CdAs₂ [#92], (001) facet, 10.3 Å thick layer; r2SCAN+D3(BJ); electron affinity 3.36 eV
Nb₄V₂Mo₃ [#164], (112̄0) facet, 6.7 Å thick layer; SevenNet-0 (machine-learned potential); surface energy γ 2.60 J/m^2
Zr₅NbCN₅ [#123], Sb_{Nb}, on 1 of 4 sublattice sites; r2SCAN meta-GGA; substitutional energy 5.50 eV
Hf₃ZrSe₄H₈ [#160]; PET-OMAD-S (machine-learned potential); Debye temperature derived from elastic moduli 485.5 K